First-principles data

1. CsAgPo (P4/nmm), +3% biaxial strain in the (001) plane: TASK calculated minimum direct band gap 1.616 eV
2. CsCdSb (P4/nmm), on the lattice of CsCdAs: DFT-HSE06 (remark: doubtful) calculated minimum direct band gap 0.362 eV
3. 1T-PtS2 (P-3m1), -3% biaxial strain in the (10-10) plane: DFT-r2SCAN calculated minimum direct band gap 1.045 eV
4. Hf4TiS6Se4 (P3m1), +1% uniaxial strain along [1-100], other dimensions held: CAM-B3LYP calculated minimum direct band gap 3.452 eV